Crystal & Symmetry & Case & Functional & Result \\
\hline
cubic TlCaF3 & Pm-3m & - & DFT (LDA) & V/N 16 A^3/atom \\
trigonal ordered Cd0.75Hg0.25Se0.75Te0.25 & P3m1 & - & DFT (PBEsol) & elastic tensor component C44 12.17 GPa; ν_VRH 0.370; aggregate compressional wave velocity VP 3.272 km s⁻¹; shear sound speed (polycrystalline) 1.488 km s⁻¹; Debye characteristic temperature from elastic data 161.0 K \\
monoclinic ordered Ta0.5Nb0.5C & C2/m & lattice fixed to that of TaWC2 & DFT (r2SCAN) & density of states within about 0.4 eV of the Fermi energy 0.318 states/eV per atom \\
orthorhombic CrTaS4 & Cmmm & uniaxial [010] strain of +0.75% & DFT (PBEsol) & V/N 19 A^3/atom \\